## vanadium carbide (Fm-3m, cubic), in tension along [100], other stresses relaxed
DFT-r2SCAN results
true stress at 1% tensile strain: 5.74 GPa
true stress at 2.5% tensile strain: 13.2 GPa